Crystal	Space group	Functional	Remark	Aggregate compressional wave velocity VP [km/s]	Polycrystalline transverse sound velocity [km/s]	Debye characteristic temperature from elastic data [K]
NbRu2Zn	Immm	PET-OMAD-S (machine-learned potential)	-	5.685	2.904	399.5
IrRuMnNb	F4̄3m, no. 216	SevenNet-l3i5 (machine-learned potential)	-	4.882	1.690	230.9
PbSnPd₄Sc₄	P4/m, no. 83	PBEsol	-	4.402	2.130	268.4
PdMn₂Sc₃Ge₃	Amm2, no. 38	PBEsol	not the ground state	5.590	3.257	426.8
CuPtMn₂	F222, no. 22	PBEsol	not the ground state	4.620	2.409	338.6
AlB₄N₄P	Cm, no. 8	PET-OMat-S (machine-learned potential)	-	12.70	7.917	1306
AlW₄Se₈	F4̄3m, no. 216	PET-MAD-S 1.6 (machine-learned potential)	doubtful: the cell is unstable against strain in DFT	4.283	2.363	286.0
L12 AlPt₃	-	EAM (force field)	-	4.390	1.895	258.4